DFT results

cubic SrI$_{2}$ (strontium diiodide) (No. 225) (+3% biaxial (001) strain at constant perpendicular cell length) was studied in SevenNet-0 (machine-learned potential), where its strain-induced change in total energy equals 11.38 meV atom⁻¹ and its average in-plane normal stress (+ tensile, − compressive) equals 1.290 GPa.
Ga4PAs3 (R3m) (-3% uniaxial strain along [0001]) was studied in PET-OMAD-S (machine-learned potential), where its strain-induced change in total energy equals 7.635 meV atom⁻¹ and its longitudinal stress in uniaxial tension (+) or compression (−) equals -3.719 GPa.
rutile GeO2 (P42/mnm) (-1% biaxial strain in the (001) plane) was studied in GGA-PBEsol, where its strain-induced change in total energy equals 2.243 meV atom⁻¹ and its average in-plane normal stress (+ tensile, − compressive) equals -3.755 GPa.
Within SevenNet-0 (machine-learned potential), Fe3PtPdNi (Amm2) (-1.6% uniaxial strain along [100]) is found to have a strain-induced change in total energy of 1.701 meV atom⁻¹ and a longitudinal stress in uniaxial tension (+) or compression (−) of -2.690 GPa.
rhombohedral Ti$_{4}$MoC$_{5}$ (No. 166) (uniaxial strain ∥ [0001]: +0.5%) was studied in GFN1-xTB (tight binding), where its strain-induced change in total energy equals 0.235 meV atom⁻¹ and its longitudinal stress in uniaxial tension (+) or compression (−) equals 1.373 GPa.
vacancy-ordered double perovskite cesium hexaiodoplatinate(IV) (+0.8% (111) biaxial strain) was studied in r²SCAN, where its strain-induced change in total energy equals 0.377 meV atom⁻¹ and its average in-plane normal stress (+ tensile, − compressive) equals 0.169 GPa.
Within GGA-PBEsol, monoclinic MgAl (No. 10) (uniaxial strain ∥ [001]: +1%) (remark: doubtful) is found to have a strain-induced change in total energy of 0.244 meV atom⁻¹.
Within GGA-PBE, B1 carborundum (+3.6% strain along the [111] axis, no transverse cell relaxation) (remark: doubtful) is found to have a strain-induced change in total energy of 21.12 meV atom⁻¹.
orthorhombic ordered MoSe$_{1.5}$Te$_{0.5}$ (No. 44) (+3% (010) biaxial strain) was studied in MACE-MPA-0+D3(BJ) (machine-learned potential), where its strain-induced change in total energy equals 18.56 meV atom⁻¹ and its average in-plane normal stress (+ tensile, − compressive) equals 4.327 GPa.
cubic Laves phase NbCo$_{2}$ (-3% (001) biaxial strain) was studied in PET-OMat-S (machine-learned potential), where its strain-induced change in total energy equals 27.12 meV atom⁻¹ and its average in-plane normal stress (+ tensile, − compressive) equals -11.97 GPa.
Within GGA-PBE, TlInP2 (R3m) (+1% biaxial strain in the (11-20) plane) is found to have a strain-induced change in total energy of 1.775 meV atom⁻¹ and an average in-plane normal stress (+ tensile, − compressive) of 1.035 GPa.
tetragonal ordered Ge$_{0.5}$Si$_{0.5}$O$_{2}$ (No. 109) (+1% biaxial (001) strain at constant perpendicular cell length) was studied in rigid-ion Morse (force field), where its strain-induced change in total energy equals 3.168 meV atom⁻¹ and its average in-plane normal stress (+ tensile, − compressive) equals 5.506 GPa.